DFT results

crystal & system & method & remark & thermochemical threshold at 0 K [eV] \\
\hline
the gas-phase ion-pair formation e⁻ + SiMe3(OAc) → SiMe3⁺ + OAc⁻ + e⁻ & - & ωB97M-V//ωB97X-D3(BJ) & not checked against measurements & 8.23 \\
the gas-phase ion-pair formation e⁻ + mmp → CH3OCH2C(CH3)2⁺ + O⁻ + e⁻ & parent molecule: 1-methoxy-2-methyl-2-propoxyl radical & r²SCAN-D4//ωB97X-D3(BJ) & not checked against measurements & 9.17 \\
gas-phase dissociative electron attachment e⁻ + StBu → tBu⁻ + S & parent molecule: tert-butanethiyl radical & r²SCAN-D4//ωB97X-D3(BJ) & not checked against measurements & 3.04 \\
O-loss channel forming GeBr⁻ in DEA to gaseous GeOBr & - & ωB97M-V//ωB97X-D3(BJ) & not checked against measurements & 2.66 \\
gas-phase dissociative electron attachment e⁻ + Sn(dmamp)2 → Sn(dmamp)⁻ (rearranged) + dmamp & dmamp: 1-dimethylamino-2-methyl-2-propoxo & B2GP-PLYP-D3(BJ)//ωB97X-D3(BJ) & not checked against measurements & 3.86 \\
the gas-phase dissociative ionization e⁻ + Ge(NH2) → Ge + NH2⁺ + 2 e⁻ & - & ωB97M-V//ωB97X-D3(BJ) & not checked against measurements; an atom's spin-orbit lowering may be too small & 14.74 \\
HfF$_3$⁺ formation from gas-phase HfHF$_3$ (e⁻ + HfHF$_3$ → HfF$_3$⁺ + H + 2e⁻) & - & ωB97M-V//ωB97X-D3(BJ) & not checked against measurements & 11.44 \\
gas-phase dissociative electron attachment e⁻ + Si(iPr)Cl2 → Si(iPr)Cl⁻ + Cl & - & r²SCAN-D4//ωB97X-D3(BJ) & not checked against measurements & 2.59 \\
gas-phase dissociative electron attachment e⁻ + PH2Me → PHMe⁻ + H & - & r²SCAN-D4//ωB97X-D3(BJ) & not checked against measurements & 2.54 \\
gas-phase reaction e + CHBrI → CHI + Br⁺ + 2e & - & ωB97M-V//ωB97X-D3(BJ) & not checked against measurements; a ground state's spin is unsure & 14.71 \\
the gas-phase dissociative electron attachment e⁻ + Mo(C6H6)(CO)2 → Mo(C6H6)(CO)⁻ + CO & - & B2GP-PLYP-D3(BJ)//ωB97X-D3(BJ) & not checked against measurements & 1.36 \\
gas-phase dissociative electron attachment e⁻ + iPrNH2 → NHiPr + H⁻ & parent molecule: isopropylamine & r²SCAN-D4//ωB97X-D3(BJ) & not checked against measurements & 3.34 \\